formula, case, theory, remark, result
tin segregated at the Mo(110)∥TiN(001) coincidence interface, "substitution at the most compressed Mo site, coverage one solute per 0.84 nm², 12 and 10 surface cells matched, relative rotation 26.2°, TiN strained -1.9% and -4.1%", r²SCAN, "not checked against measurements; an idealized interface, with no sites tried inside the TiN", segregation energy relative to a substitutional site in bulk Mo (negative = favorable segregation) -0.06 eV
non-crystalline In–Ga–Zn oxide with [In]:[Ga]:[Zn] = 2:3:1, O vacancy (charge +1), r²SCAN, not checked against measurements; a learned potential made the glass; such forms are almost never the stable ones; some sites may ionize in a larger cell; some sites aren't minima in HSE06, "average overall EPR linewidth (standard deviation) from In, Ga and H hyperfine interactions for 26 sites 225.5 mT; rms width of the whole ESR spectrum from In, Ga and H hyperfine splittings (smallest of 26 sites) 11.5 mT; highest root-mean-square width of the overall ESR hyperfine envelope from In, Ga and H nuclei among 26 sites 684.0 mT; standard deviation (1σ) across 26 sites of the overall rms ESR linewidth from In, Ga and H hyperfine coupling 201.1 mT"
amorphous SiO2 with 4.1 OH per nm², "reaction [C4H12NSi]* + Ru(cymene)(chd) → [C4H12NSi]Ru(cymene)* + chd (Ru(cymene)(chd) = (1,3-cyclohexadiene)(p-cymene)ruthenium) at a full inhibitor layer of bis(dimethylamino)dimethylsilane (bound by SiMe2(NMe2)2 + H* → SiC4H12N* + C2H7N; 2.1 per nm²), less one molecule per cell,, 1.45 nm² cell", rev-vdW-DF2//r²SCAN+rVV10, not checked against measurements; one patch of a glass that a learned potential made; other bonds change too; the reference layer relaxed to a lower form; the separated products may be too high; the slab has a lower form, reaction energy between isolated reactants and isolated products 1.40 eV
aminated monoclinic HfO₂(001) with bridging NH₂ at 3.8 per nm² and bridging OH at 3.8 per nm², "etch step *Hf + *NH2 + HF(g) + H2O(g) → *Hf-F + H2O(g) + NH3(g) (HF turning NH2 into NH3, with H2O as the proton's relay), 1.06 nm^2 surface supercell", ωB97M-V//r²SCAN+rVV10, "not checked against measurements; the surface is metastable, as it has a lower form", activation energy from the adsorbed state 0.18 eV; ΔETS (relative to the separated reactants) -0.90 eV; reverse reaction barrier with the products still adsorbed 1.17 eV
InGaZnO₄ in the amorphous state, "O atom (bonded to 2 In and 2 Zn; to 2 In and 1 Zn without the defect; 3.00 Å from the defect) at interstitial H (charge -1; as H on metal; nearest metals In at 1.9 Å, Zn at 2.1 Å, Ga at 2.1 Å, Zn at 2.3 Å and In at 3.1 Å)", LAK on r²SCAN geometries, such values missed their lab check; a learned potential made the glass; usually not the lowest form at this charge, nuclear quadrupole coupling constant C_Q of ¹⁷O 2.48 MHz
atomic H on CO-precovered Ru(0001) (3.9 CO/nm²), cell cross-section 1.02 nm^2, rev-vdW-DF2, this method missed its lab check on clean surfaces, formation energy with H₂(g) as the reference state -0.57 eV; adsorption energy difference from the bare surface (positive if weaker) 0.05 eV
"SiMe3(NMe2) adsorbed on Si(111), with one CH3 on each top Si atom", "coverage 0.87 per nm², intact", r²SCAN+rVV10, not checked against measurements, Ead (negative values indicate attraction to the surface) -0.43 eV
water-solvated [Zn(C₆H₆O₇)(H₂O)₃] complex, "octahedral, singlet, ligand bound by 1 alcohol OH and 2 carboxyl O, protonated at carboxyl O and coordinated alcohol O; ligand, in any protonation state: citrate", B3LYP-D4/C-PCM with no outer waters, -, maximum harmonic vibrational wavenumber 3827 cm^-1